| compound | system | functional | remark | result |
|---|---|---|---|---|
| Si36N22C28H54 model of a-SiCN:H at 39 at% H | reaction Si-CH3 + H2 → Si-H + CH4 of one molecule with one Si-CH3 bond, attack at the Si of one SiN2C2 unit, 1.87 Å bond taken as typical, leaving C attached to 3 H and 1 Si at 107°, 111° and 115° to this bond | r2SCAN+rVV10 | the glass is a bond-switching model; other bonds change too | ΔZPE‡ relative to the separated gas molecule and glass host 0.11 eV |
| OH- and NH-terminated β-Si3N4(0001) (6.0 OH/nm², 6.0 NH/nm²) | reaction O-H* + RuCp2 → O-Ru(C5H5)* + CpH (RuCp2 = bis(cyclopentadienyl)ruthenium), in-plane cell area 1.50 nm² | r2SCAN+rVV10 | the slab has a lower form | ZPE(TS) − ZPE(separated reactants) -0.01 eV |
| HfAl2O5 with an amorphous structure | reaction Al-O + NH3 → Al-NH2 + H-O of one molecule with one Al-O bond, single typical site, bond length 1.79 Å, target Al coordination: 4 O, leaving O coordination: 1 Al and 2 Hf, angles to the bond at O: 120°, 128° | r2SCAN+rVV10 | a learned potential made the glass; other bonds change too; rough, as the saddle's unstable mode wasn't resolved; the attacked bond doesn't fully break; a higher saddle may lie on the way | ΔZPE‡ relative to the separated gas molecule and glass host 0.07 eV |
| Zn2SiO4 with an amorphous structure | reaction Si-O + HF → Si-F + H-O of one molecule with one Si-O bond, single typical site, bond length 1.63 Å, target Si coordination: 4 O, leaving O coordination: 1 Si and 2 Zn, angles to the bond at O: 122°, 129° | r2SCAN+rVV10 | a learned potential made the glass; other bonds change too; rough, as the saddle's unstable mode wasn't resolved; a higher saddle may lie on the way | ΔZPE‡ relative to the separated gas molecule and glass host 0.11 eV |
| hydrogenated amorphous silicon nitride (SiN:H) with 20% H (modelled as Si44N62H26) | reaction Si-N + H2O → Si-OH + H-N of one molecule with one Si-N bond, at one 1.76 Å bond picked as typical, with the attacked Si bonded to 4 N, and the leaving N to 3 Si at angles of 120° and 122° to the bond | r2SCAN+rVV10 | the glass is a bond-switching model; the attacked bond doesn't fully break | ΔZPE‡ relative to the separated gas molecule and glass host 0.04 eV |
| hydrogenated amorphous silicon carbonitride (SiCN:H) with 21% H (modelled as Si46N32C26H28) | reaction Si-H + NH3 → Si-NH2 + H2 of one molecule with one Si-H bond, at one 1.47 Å bond picked as typical, with the attacked Si bonded to 1 H, 2 N and 1 C, and the leaving H to 1 Si | r2SCAN+rVV10 | the glass is a bond-switching model; other bonds change too; this glass's gap and easiest reactions may be those of defects; the highest of 2 saddles | ΔZPE‡ relative to the separated gas molecule and glass host 0.11 eV |
| Mo native oxide, modeled as a-MoO3 with 4.1 OH/nm² | reaction C3H9OSi* + H2 → C3H10OSi + H* at a full inhibitor layer of (dimethylamino)trimethylsilane (bound by SiMe3(NMe2) + H* → SiC3H9* + C2H7N; 2.7 per nm²), in-plane cell area 1.46 nm² | r2SCAN+rVV10 | one patch of a glass that a learned potential made | ZPE(TS) − ZPE(separated reactants) 0.12 eV |
| α-quartz SiO2(0001) with 9.7 geminal silanols per nm² | etch step (*O)2SiF(OH) + HF(g) + NH3(g) → (*O)2SiF2 + H2O(g) + NH3(g) (HF replacing OH, with NH3 as the proton's relay), 1.44 nm² cell | r2SCAN+rVV10 | the saddle covers only a later part of the step; the saddle may be that of another motion | ZPE(TS) − ZPE(separated reactants) 0.18 eV |
| Al2O3 with an amorphous structure | reaction Al-O + CH3OH → Al-OCH3 + H-O of one molecule with one Al-O bond, one scissile bond of 2.08 Å selected for a low-lying transition state, with 5 O around the target Al and 3 Al around the leaving O, whose other bonds are at 88° and 125° to it | r2SCAN+rVV10 | a learned potential made the glass; other bonds change too; rough, as the saddle's unstable mode wasn't resolved; the attacked bond doesn't fully break; a higher saddle may lie on the way | ΔZPE‡ relative to the separated gas molecule and glass host 0.06 eV |
| Na2Si2O5 with an amorphous structure | reaction Na-O + H2O → Na-OH + H-O of one molecule with one Na-O bond, for cleavage of one typical Na–O bond of length 2.23 Å, Na center bound to 5 O, departing O bound to 1 Si and 3 Na, angles at O of 97°, 97° and 134° to the bond | r2SCAN+rVV10 | a learned potential made the glass; other bonds change too; the attacked bond doesn't fully break | ΔZPE‡ relative to the separated gas molecule and glass host 0.07 eV; ZPVE contribution to the reaction energy ΔEr (w.r.t. the gas-phase reactant and guest-free glass) 0.07 eV |
| ZrO2 with an amorphous structure | reaction Zr-O + H2O → Zr-OH + H-O of one molecule with one Zr-O bond, single reaction site picked for a low TS: breaking bond 1.99 Å, first shell of attacked Zr 6 O, first shell of leaving O 2 Zr, angle at leaving atom 119° | r2SCAN+rVV10 | a learned potential made the glass; other bonds change too; rough, as the saddle's unstable mode wasn't resolved; the attacked bond doesn't fully break | ΔZPE‡ relative to the separated gas molecule and glass host 0.05 eV |
| amorphous Si2N2O | reaction Si-O + HF → Si-F + H-O of one molecule with one Si-O bond, at one 1.64 Å bond picked as typical, with the attacked Si bonded to 1 O and 3 N, and the leaving O to 2 Si at an angle of 122° to the bond | r2SCAN+rVV10 | a learned potential made the glass; other bonds change too; the highest of 2 saddles; the attacked bond doesn't fully break; a higher saddle may lie on the way | ΔZPE‡ relative to the separated gas molecule and glass host 0.08 eV |
| BPSG dielectric containing three boron and two phosphorus atoms per 14 silicon atoms (represented by Si28B6P4O75) | reaction P-O + H2 → P-H + H-O of one molecule with one P-O bond, one scissile bond (1.56 Å, chosen for a low TS), attacked P center bound to 4 O, leaving-group O to 1 P and 1 Si at 152° to the scissile bond | r2SCAN+rVV10 | the glass is a bond-switching model; other bonds change too; the highest of 3 saddles; the H passes by way of another atom; rough, as the saddle's unstable mode wasn't resolved; a higher saddle may lie on the way | ΔZPE‡ relative to the separated gas molecule and glass host 0.19 eV |
| amorphous Ta2O5 | reaction Ta-O + HF → Ta-F + H-O of one molecule with one Ta-O bond, at one 2.07 Å bond picked as typical, with the attacked Ta bonded to 6 O, and the leaving O to 3 Ta at angles of 106° and 106° to the bond | r2SCAN+rVV10 | a learned potential made the glass; other bonds change too; the attacked bond doesn't fully break; a higher saddle may lie on the way | ΔZPE‡ relative to the separated gas molecule and glass host -0.01 eV |
| H-passivated Si(001)-(2×1) with nonrebonded SB step edges | reaction SiH3(g) + H* → SiH4(g) (abstraction by a radical) at a surface Si atom at a step's edge, in-plane supercell area 4.73 nm² | r2SCAN+rVV10 | - | ΔZPE of the transition state relative to the separated reactants 0.00 eV; zero-point vibrational contribution to the energy of reaction, from isolated reactants to isolated products 0.06 eV |
| Si28B24N54C8H10 model of amorphous SiBCN with 8 at.% hydrogen | reaction Si-N + H2 → Si-H + H-N of one molecule with one Si-N bond, one typical site: 1.77 Å bond, attacked Si with 4 N neighbors, leaving N with 1 B and 2 Si neighbors, angles to the bond 110° and 130° | r2SCAN+rVV10 | the glass is a bond-switching model; this glass's gap and easiest reactions may be those of defects; the highest of 2 saddles; the attacked bond doesn't fully break | ΔZPE‡ relative to the separated gas molecule and glass host 0.27 eV |
| bare Si(001)-2×1 surface | reaction PH3(g) → PH2* + H* (dissociative adsorption; PH2 goes to the Si atom and H to the Sb atom) at the two atoms of one dimer (bare Si and bare Sb), in-plane supercell area 2.36 nm² | r2SCAN+rVV10 | - | ΔZPE of the transition state relative to the separated reactants -0.04 eV; ZPE contribution to the overall reaction energy, from the separated reactants to the product 0.02 eV |
| amorphous SrTiO3 | reaction Sr-O + H2O → Sr-OH + H-O of one molecule with one Sr-O bond, at one 2.59 Å bond picked as typical, with the attacked Sr bonded to 7 O, and the leaving O to 1 Ti and 3 Sr at angles of 106°, 110° and 118° to the bond | r2SCAN+rVV10 | a learned potential made the glass; other bonds change too; the attacked bond doesn't fully break | ΔZPE‡ relative to the separated gas molecule and glass host 0.00 eV; ZPVE contribution to the reaction energy ΔEr (w.r.t. the gas-phase reactant and guest-free glass) 0.11 eV |
| Al2SiO5 with an amorphous structure | reaction Si-O + NH3 → Si-NH2 + H-O of one molecule with one Si-O bond, one scissile bond (1.61 Å, chosen for a low TS), attacked Si center bound to 4 O, leaving-group O to 1 Si and 1 Al at 122° to the scissile bond | r2SCAN+rVV10 | a learned potential made the glass; other bonds change too; rough, as the saddle's unstable mode wasn't resolved; the attacked bond doesn't fully break | ΔZPE‡ relative to the separated gas molecule and glass host 0.09 eV |
| Y2Si2O7 with an amorphous structure | reaction Si-O + H2O → Si-OH + H-O of one molecule with one Si-O bond, single typical site, bond length 1.66 Å, target Si coordination: 4 O, leaving O coordination: 1 Si and 2 Y, angles to the bond at O: 99°, 126° | r2SCAN+rVV10 | a learned potential made the glass; other bonds change too; rough, as the saddle's unstable mode wasn't resolved; a higher saddle may lie on the way | ΔZPE‡ relative to the separated gas molecule and glass host 0.11 eV |
| Hf2Si2O5N2 with an amorphous structure | reaction Si-O + H2O → Si-OH + H-O of one molecule with one Si-O bond, a single typical 1.59 Å bond between the attacked Si (bound to 3 O, 1 N) and the leaving O (bound to 2 Si, bond angle 171°) | r2SCAN+rVV10 | a learned potential made the glass; other bonds change too; the highest of 2 saddles; rough, as the saddle's unstable mode wasn't resolved; the attacked bond doesn't fully break; a higher saddle may lie on the way | ΔZPE‡ relative to the separated gas molecule and glass host 0.08 eV |
| methylated silica glass (SiCOH) with three Si atoms for every two methyl groups (simulation cell Si27C18O45H54) | reaction Si-CH3 + HBr → Si-Br + CH4 of one molecule with one Si-CH3 bond, attack at the Si of one SiO3C1 unit, 1.85 Å bond taken as typical, leaving C attached to 3 H and 1 Si at 108°, 112° and 113° to this bond | r2SCAN+rVV10 | the glass is a bond-switching model; a higher saddle may lie on the way | ΔZPE‡ relative to the separated gas molecule and glass host 0.10 eV |
| a-HfO2 (6.7 OH/nm²) | reaction C4H10O3P* + H2O → BuPO3H2 + OH* at a full inhibitor layer of butylphosphonic acid (bound by BuPO3H2 + OH* → PC4H10O3* + H2O; 3.3 per nm²), in-plane cell area 1.19 nm² | r2SCAN+rVV10 | one patch of a glass that a learned potential made; the saddle may be that of another motion | ZPE(TS) − ZPE(separated reactants) 0.06 eV |
| hexagonal wurtzite ZnO(0001) surface hydroxylated with 5.6 bridge-bonded OH per nm² | reaction O-ZnEt* + O3 → O-Zn(OOOEt)* (oxidant's insertion; following O-H* + ZnEt2 → O-ZnEt* + C2H6; the grafted Zn is bonded to one O and one OH of the surface), in-plane supercell area 1.08 nm² | r2SCAN+rVV10 | the polar slab has an unscreened field | ΔZPE of the transition state relative to the separated reactants -0.02 eV; ZPE contribution to the overall reaction energy, from the separated reactants to the product 0.16 eV |